HSEsol predicts that the (100) surface of TiNb5 in Cmmm (9.2 Å film) has a work function of 4.76 eV.
PBEsol predicts that a neutral Ti monovacancy (14-fold site) in Ti4N (titanium nitride) in Cmmm (Ti-rich limit, 30-atom supercell) has a formation energy of 3.31 eV.
LDA predicts that CsAuTe2Se in C2/c (remark: doubtful: it includes the strain energy of another functional's geometry) has a formation energy of -0.36 eV/atom.
r2SCAN+rVV10 gives Co substituting for Ag in Ag2MnSnS4 in I-42m (1 in 8) a substitution energy of 0.33 eV.
PBEsol predicts that ScAgS2 (scandium silver sulfide) in P3m1 has an elastic constant C44 of 13.87 GPa, a Poisson's ratio (Hill average) of 0.376, a longitudinal speed of sound in a polycrystal of 4.924 km/s, a transverse speed of sound in a polycrystal of 2.197 km/s and an elastic Debye temperature of 271.6 K.
r²SCAN gives the Ni-Li-Cu compound Ni7Li4Cu in Pm a theoretical band gap of 0.00 eV.
AM05 gives a neutral H interstitial defect in NbPdGe (niobium palladium germanide) in P-62m (cell size N_atoms = 27) a density of states within about 0.4 eV of the Fermi level of 0.665 states/eV per atom.
HISS predicts that the (110) face of Sr2Ru3O8 (strontium ruthenium oxide) in C2/m (5.4 Å thick) has a largest spin moment on one atom of 1.404 μB.
HISS gives the (100) surface of RbCuCl3 in I4/mmm (10.2 Å film) an electron affinity of 6.47 eV.
r2SCAN+rVV10+SOC predicts that Hf substituting for Sc in ScTaAl4 in F-43m (1 in 4) has a substitution energy of 0.12 eV.
r2SCAN+SOC predicts that Cd incorporated on the Zn sublattice (next to 3 S and 1 Se) in Zn3S2Se in P63mc (1 out of 24) has a substitution energy of 0.37 eV.
HSE06 gives the (001) face of La3FeC3 (lanthanum iron carbide) in Cmcm (10.9 Å thick) a density of states within about 0.2 eV of the Fermi level of 0.352 states/eV per atom, a spin polarisation near the Fermi level of -4.67 % and a largest spin moment on one atom of 1.829 μB.
HISS gives a (110) thin film of BaPdTe (barium palladium telluride) (thickness: approx. 11 Å, indexing: ordered cell, substitution: Sr for outermost Ba) a theoretical smallest direct gap of 1.292 eV.
r²SCAN predicts that a neutral Zn vacancy (14-fold site) in Pd4Zn2GaSn in P4/mmm (32-atom cell) has a density of states within about 0.4 eV of the Fermi level of 0.363 states/eV per atom.
WC gives La3AuGa2 in P4/mmm a density of states within about 0.2 eV of the Fermi level of 0.997 states/eV per atom.
HSE06 gives the (100) surface of Si2C in I-4m2 (8.1 Å film) a work function of 4.63 eV.
HSE03 gives W incorporated on the Zr sublattice (next to 4 Au, 4 In and 4 Zr) in Zr-Au-In compound Zr3Au2In in P4/mmm (1 out of 12) a density of states within about 0.4 eV of the Fermi level of 0.761 states/eV per atom.
r²SCAN gives In incorporated on the Zn sublattice in BeZnSi2P4 in I-4 (1 out of 5) a lattice constant a of 5.258 Å, a lattice constant c of 10.39 Å, a mean distance from the doped site to its 4 nearest neighbours of 2.491 Å and a change in volume per atom of 1.138 %.
r²SCAN predicts that the (100) surface of BaPt2Zn2 in I4/mmm (8.6 Å film) has a work function of 3.40 eV.
LDA gives Cd substituting for Ga (site 6 of 8) in Ga8TeSe5S2 in P1 (1 in 16) (remark: doubtful: the moment doesn't fit the electron count, so bands are partly filled on this k-mesh) a theoretical gap between filled and empty levels of 0.000 eV.
rVV10 predicts that Cl incorporated on the S sublattice in NbMo3SSe7 in P3m1 (1 out of 4) has a substitution energy of 0.65 eV.
r2SCAN-L gives a neutral Au monovacancy in Ti-Mo-Au compound Ti2MoAu in Fm-3m (cell size N_atoms = 32) a density of states within about 0.4 eV of the Fermi level of 0.818 states/eV per atom.
r²SCAN predicts that a neutral Ga monovacancy (site 2 of 3) in Ga2AlN3 (gallium aluminum nitride) in P-4m2 (cell size N_atoms = 48) has a net spin moment of the cell of 1 μB and a largest spin moment on one atom of 0.220 μB.
optB88-vdW gives the (110) surface of CaY3Bi4 in P2/c (11.2 Å film) a work function of 4.48 eV.